DFT results

With DFT (r2SCAN), we obtain for K<sub>2</sub>Na<sub>4</sub>Be<sub>2</sub>O<sub>5</sub> in P4<sub>2</sub>/mnm an electric field gradient V<sub>zz</sub> at K of 2.44 ×10²¹ V/m², an EFG asymmetry parameter η at the K site of 0.65, an absolute value of the nuclear quadrupole coupling constant of potassium of 3.55 MHz, a highest nuclear quadrupole resonance frequency of potassium of 1.90 MHz, an electric field gradient V<sub>zz</sub> at Be of 1.24 ×10²¹ V/m² and an EFG asymmetry parameter η at the Be site of 0.29.

With DFT (r2SCAN), we obtain for Sc<sub>8</sub>GeSe<sub>4</sub>S<sub>3</sub> in R-3m an electric field gradient V<sub>zz</sub> at Ge of 0.21 ×10²¹ V/m², an EFG asymmetry parameter η at the Ge site of 0.00, an absolute value of the nuclear quadrupole coupling constant of germanium of 0.983 MHz, a highest nuclear quadrupole resonance frequency of germanium of 0.164 MHz, an electric field gradient V<sub>zz</sub> at S of 0.62 ×10²¹ V/m² and an EFG asymmetry parameter η at the S site of 0.44.

With DFT (r2SCAN), we obtain for Sc3NiPd2Al3 in P-62m an electric field gradient V<sub>zz</sub> at Al of 0.35 ×10²¹ V/m², an EFG asymmetry parameter η at the Al site of 0.60, an absolute value of the nuclear quadrupole coupling constant of aluminum of 1.26 MHz and a highest nuclear quadrupole resonance frequency of aluminum of 0.356 MHz.

With DFT (r2SCAN), we obtain for Au2AgGa in P4/mmm an electric field gradient V<sub>zz</sub> at Ag of -2.63 ×10²¹ V/m², an EFG asymmetry parameter η at the Ag site of 0.00, an electric field gradient V<sub>zz</sub> at Ga of 1.50 ×10²¹ V/m², an EFG asymmetry parameter η at the Ga site of 0.00, an absolute value of the nuclear quadrupole coupling constant of gallium of 6.22 MHz and a highest nuclear quadrupole resonance frequency of gallium of 3.11 MHz.

Calculations on Sc6Pd5Al in Cmmm with DFT (r2SCAN) yield an electric field gradient V<sub>zz</sub> at Al of -0.83 ×10²¹ V/m², an EFG asymmetry parameter η at the Al site of 0.63, an absolute value of the nuclear quadrupole coupling constant of aluminum of 2.94 MHz and a highest nuclear quadrupole resonance frequency of aluminum of 0.828 MHz.

Calculations on Mg<sub>2</sub>AgAl in Pmmm with DFT (r2SCAN) yield an electric field gradient V<sub>zz</sub> at Al of -0.29 ×10²¹ V/m², an EFG asymmetry parameter η at the Al site of 0.49, an absolute value of the nuclear quadrupole coupling constant of aluminum of 1.03 MHz and a highest nuclear quadrupole resonance frequency of aluminum of 0.296 MHz.

Calculations on Sr<sub>2</sub>CuSn<sub>3</sub> in Fmmm with DFT (r2SCAN) yield an electric field gradient V<sub>zz</sub> at Cu of 2.72 ×10²¹ V/m², an EFG asymmetry parameter η at the Cu site of 0.07, an absolute value of the nuclear quadrupole coupling constant of copper of 14.5 MHz and a highest nuclear quadrupole resonance frequency of copper of 7.25 MHz.

Calculations on SrSc<sub>2</sub>S<sub>3</sub> in P-3m1 with DFT (r2SCAN) yield an electric field gradient V<sub>zz</sub> at Sr of -3.79 ×10²¹ V/m², an EFG asymmetry parameter η at the Sr site of 0.00, an absolute value of the nuclear quadrupole coupling constant of strontium of 27.9 MHz, a highest nuclear quadrupole resonance frequency of strontium of 4.65 MHz, an electric field gradient V<sub>zz</sub> at Sc of 0.25 ×10²¹ V/m² and an EFG asymmetry parameter η at the Sc site of 0.00.